Crystal; Symmetry; Case; Functional; Result; observed
orthorhombic silica; Pmma; -; PBEsol; "calculated widest gap near the Fermi level 5.486 eV; calculated gap between filled and empty levels 5.486 eV"; SiO2 (quartz, P3121): band gap = 9.0 eV (approximate)
CsKCa2Sb2; P4mm; -; PBEsol; mean electron effective mass 0.60 electron masses; -
trigonal Ni3Au2CuSn6(11-20) surface; P-31m; film thickness 7.0 Å; MACE-MPA-0 (machine-learned potential); surface energy 0.72 J/m²; -
monoclinic NaAsS2; Cc; Cl-for-S substitution (Cl_S) (4-fold site), 1/16 substitution; r2SCAN; "net spin moment of the cell 1 μB; largest spin moment on one atom 0.311 μB"; -
Mo2SnSe6; Cm; neutral Sn-on-Mo antisite (site 2 of 2), 27-atom cell; r²SCAN+rVV10; "mean outward shift of the defect site's first shell of neighbours 0.116 Å; largest shift of a host atom 0.751 Å"; -
trigonal RuCoCu; P-3m1; -; SevenNet-0 (machine-learned potential); lowest optical phonon at the zone centre (negative if imaginary) 40.54 cm⁻¹; -
tetragonal Co8Sn(101) surface; I4/mmm; film thickness 9.7 Å; r2SCAN; work function 4.15 eV; -
monoclinic BaSeAs2O8; C2/m; -; r2SCAN; mean distance from As to its 4 nearest neighbours 1.705 Å; -